Ta2NbW3C3 (space group P3m1) | HSE06 (remark: doubtful: it includes the strain energy of another functional's geometry) | E_form -0.41 eV/atom
BaLa2Zn2 (space group Cmmm), on the lattice of BaCa2Zn2 | HSE12s (remark: without LO-TO splitting) | highest-frequency Γ mode without LO–TO splitting 151 cm⁻¹
S1 Se2 Te2 Zn5 (space group R3m) | HSE06 | V/N 20.2 Å³/atom
C1 Ca1 Ge1 (space group P4/nmm) | PBEsol | frequency of the lowest Γ-point optical mode (negative values denote imaginary frequencies) 78.73 cm⁻¹ | ρ_ph(300 K) in the ab plane 33.88 μΩ cm | c-axis electron-phonon resistivity at 300 K 28.13 μΩ cm | EPC constant λ 0.238 | mean free path l_e of conduction electrons at 300 K 8.981 nm
Ta3Ti2W (space group Cmmm) | PBEsol+DMFT | calculated E_g 0.00 eV
Al2 B1 In1 N4 (space group P-42m), pressure: 7.5 GPa | PBEsol (remark: without LO-TO splitting) | highest-frequency Γ mode without LO–TO splitting 758 cm⁻¹
Au1 Ba2 (space group Amm2) | PBEsol | frequency of the lowest Γ-point optical mode (negative values denote imaginary frequencies) 48.08 cm⁻¹
LiZnP (space group F-43m), at 6 GPa | ωB97X | calculated minimum direct energy gap 7.675 eV
Al3 As4 Ga5 Sb4 (space group Amm2) | HSE06 | calculated E_g 0.92 eV
hexagonal close-packed titanium, +0.5% axial strain in the [11-20] direction | r²SCAN+rVV10 | density of states within about 0.2 eV of the Fermi energy 0.923 states/eV per atom | Fermi velocity averaged over the Fermi surface 3.141 10⁵ m/s | strain energy E_s 0.062 meV/atom | uniaxial stress σ (positive in tension) 0.692 GPa
Ba3 O7 Ti2 (space group Fmm2), -2.25% axial strain in the [010] direction | rigid-ion Morse (force field) (remark: doubtful) | V/N 14.2 Å³/atom
Al2 In1 N4 Sc1 (space group P2/m), (001)-plane biaxial strain: +2% | HSE06 | calculated E_g 3.09 eV